DFT results

* SnSi7 (P21/m), neutral F interstitial, 32-atom cell, Si-rich: HSE06 (remark: doubtful: it includes the strain energy of another functional's geometry) formation enthalpy -2.09 eV
* alpha-PbO2-type SnO2 (Pbcn), Be substituting for Sn, 1 in 8: r²SCAN total spin moment per cell 2 Bohr magnetons, largest local spin magnetic moment μ<sub>spin</sub> 0.697 Bohr magnetons
* Sr<sub>2</sub>Au (Pnnm, no. 58), (001) face, 6.7 Å film: MS-PBEl work function φ 2.61 eV
* Zr<sub>3</sub>Ni<sub>4</sub>Sb<sub>2</sub>As<sub>2</sub> (Fmm2, no. 42), neutral Li<sub>i</sub> defect, 33-atom cell: r²SCAN greatest distance moved by any host atom 0.068 Å
* zinc orthogermanate (Zn<sub>2</sub>GeO<sub>4</sub>) (I4<sub>1</sub>/amd, no. 141), Bi<sub>Ge</sub> defect, 1 in 4: vdW-DF2 (remark: doubtful) total spin moment per cell 0.359 Bohr magnetons, largest local spin magnetic moment μ<sub>spin</sub> 0.059 Bohr magnetons
* LiSrBO<sub>3</sub> (P2<sub>1</sub>/c, no. 14), La<sub>Sr</sub> defect, 1 in 4: PBEsol+D3(BJ) total spin moment per cell 1 Bohr magnetons, largest local spin magnetic moment μ<sub>spin</sub> 0.315 Bohr magnetons
* CrWN2 (R3m), (11-20) surface, 4.3 Å film: HSE06 (remark: not the ground state; doubtful: it includes the strain energy of another functional's geometry) E<sub>surf</sub> 2.36 J m-2
* Nb<sub>3</sub>Co (Pm-3n, no. 223), Ir<sub>Co</sub> defect, 1 in 8: HSE06 D(E) averaged from about 0.4 eV below to about 0.4 eV above E<sub>F</sub> 0.571 states/eV per atom
* barium aluminum sulfide (BaAl<sub>2</sub>S<sub>4</sub>) (I422, no. 97), (100) face, 11.5 Å film: HSEsol+SOC (remark: doubtful: it includes the strain energy of another functional's geometry) E<sub>surf</sub> 0.26 J m-2
* Zn<sub>2</sub>SnAs<sub>3</sub> (Cc, no. 9), (010) face, 18.3 Å film: r²SCAN E<sub>surf</sub> 0.71 J m-2
* K2BaThS4 (P2/m), neutral Ba vacancy, 32-atom cell, from the pure elements: r2SCAN+rVV10 formation enthalpy 8.16 eV
* Ru<sub>2</sub>Co<sub>3</sub>NiAl<sub>6</sub> (Pmmm, no. 47), neutral Al<sub>Co</sub> defect (site 1 of 2), 24-atom cell: PBEsol D(E) averaged from about 0.4 eV below to about 0.4 eV above E<sub>F</sub> 0.430 states/eV per atom, spin polarization near E<sub>F</sub> -0.06 %, total spin moment per cell 0.267 Bohr magnetons, largest local spin magnetic moment μ<sub>spin</sub> 0.132 Bohr magnetons
* V4AlSe8 (F-43m), (001) surface, 5.0 Å film: PBEsol net magnetic moment μ 0.23 μB per atom
* CoPtNi<sub>2</sub> (I-4m2, no. 119), neutral V<sub>Co</sub> defect, 32-atom cell, from the pure elements: PET-OMat-S (machine-learned potential) formation enthalpy 1.36 eV
* InAu<sub>2</sub>Sb (R-3m, no. 166): r²SCAN mean atomic volume 22.9 Å³ per atom
* MgZnO2 (C222), In substituting for Zn (site 2 of 2), 1 in 12: PBEsol ΔE<sub>sub</sub> 1.02 eV
* Sc<sub>3</sub>Ir<sub>3</sub>Ge<sub>2</sub>Si (P31m, no. 157), neutral Sc<sub>Ir</sub> defect, 27-atom cell: optB88-vdW D(E) averaged from about 0.4 eV below to about 0.4 eV above E<sub>F</sub> 0.327 states/eV per atom
* CsLiCd<sub>3</sub>O<sub>4</sub> (Cm, no. 8): PBEsol min. internuclear distance 1.955 Å
* 2H-vanadium(IV) selenide (P6<sub>3</sub>/mmc, no. 194): LDA (VWN) net magnetic moment μ 0.27 μB per atom
* ScHf2Zr4 (R-3m), (11-20) surface, 4.8 Å film: HSE06 work function φ 3.08 eV
* Hf<sub>6</sub>Co<sub>4</sub>SiGe<sub>5</sub> (Cm, no. 8): PBEsol mean atomic volume 15.4 Å³ per atom
* Ca4Zn3In (I4/mmm): PBEsol (remark: doubtful) D(E) averaged from about 0.4 eV below to about 0.4 eV above E<sub>F</sub> 0.643 states/eV per atom
* KVF<sub>2</sub>Cl<sub>2</sub> (P4/mmm, no. 123): HSE06 net magnetic moment μ 0.33 μB per atom
* Sn<sub>6</sub>AsTe<sub>3</sub>S<sub>2</sub> (C2/m, no. 12), (010) face, 12.7 Å film: r2SCAN+SOC work function φ 4.63 eV